Task: estimate the r2SCAN result for InNbZr<sub>2</sub> (space group P4/mmm, no. 123).
Answer: elastic tensor component C<sub>11</sub> 156 GPa, elastic tensor component C<sub>12</sub> 99.5 GPa, elastic tensor component C<sub>13</sub> 86.6 GPa, elastic tensor component C<sub>33</sub> 135 GPa, elastic tensor component C<sub>44</sub> 58.2 GPa and elastic tensor component C<sub>66</sub> 59.6 GPa